r²SCAN, with a whole hole predicts that NiAl2O4 [Imma] has a cross-section at the first peak of the O K edge with a whole hole of 0.176 Mb, a first peak of the O K edge with a whole hole of 531.31 eV, a first inflection of the O K edge with a whole hole of 530.9 eV and a tallest peak of the O K edge with a whole hole of 539.0 eV.
r²SCAN, with a whole hole predicts that Cu3Mo2O9 [P-1, No. 2] has a cross-section at the first peak of the O K edge with a whole hole of 1.032 Mb, a first peak of the O K edge with a whole hole of 530.81 eV, a first inflection of the O K edge with a whole hole of 530.3 eV and a tallest peak of the O K edge with a whole hole of 532.6 eV.
r²SCAN, with a whole hole gives NH4Cu4(PO3F)4Cl [P4/nmm, No. 129] a cross-section at the first peak of the O K edge with a whole hole of 0.162 Mb, a first peak of the O K edge with a whole hole of 530.78 eV, a first inflection of the O K edge with a whole hole of 530.4 eV and a tallest peak of the O K edge with a whole hole of 537.6 eV.
r²SCAN, with a whole hole gives Ca5MnO6 [C2/m, No. 12] a cross-section at the first peak of the O K edge with a whole hole of 1.331 Mb, a first peak of the O K edge with a whole hole of 533.1 eV, a first inflection of the O K edge with a whole hole of 532.5 eV and a tallest peak of the O K edge with a whole hole of 533.1 eV.
r²SCAN, with a whole hole predicts that Gd3CuO6 [P-1] has a cross-section at the first peak of the O K edge with a whole hole of 0.400 Mb, a first peak of the O K edge with a whole hole of 528.29 eV, a first inflection of the O K edge with a whole hole of 527.9 eV and a tallest peak of the O K edge with a whole hole of 536.8 eV.
r²SCAN, with a whole hole gives SrNi2(PO4)2·2H2O [C2/m] a cross-section at the first peak of the O K edge with a whole hole of 1.558 Mb, a first peak of the O K edge with a whole hole of 537.18 eV, a first inflection of the O K edge with a whole hole of 532.1 eV and a tallest peak of the O K edge with a whole hole of 537.2 eV.